First-principles data

O-vacancy defect near the interface of an amorphous Al2O3 film on amorphous SiO2, 0.5 Å into the amorphous Al2O3 from interface 2, at a site bonded to 3 Al / DFT-HSE06 (remark: one site in one model; includes a wider rearrangement of the stack; not converged with the cell's size; a lower structure may be missing; this method missed its lab check) / thermodynamic transition level ε(+2/0) relative to the valence band maximum of amorphous Al2O3 3.42 eV / (+2/0) charge transition level below the CBM of amorphous Al2O3 2.02 eV / thermodynamic transition level ε(+2/0) relative to the valence band maximum of amorphous SiO2 3.90 eV / (+2/0) charge transition level below the CBM of amorphous SiO2 3.57 eV